The Be$_\text{Ga}$–Si$_\text{Ga}$ pair in alpha-GaN (charge 0, Cs symmetry, local vibrational mode: the 8th highest of 9, in a phonon gap) was studied in DFT-r2SCAN (remark: its lab check passed, but had no case like this), where its isotope shift of the harmonic wavenumber (³⁰Si in place of ²⁸Si at the defect's Si) equals -5.9 cm-1.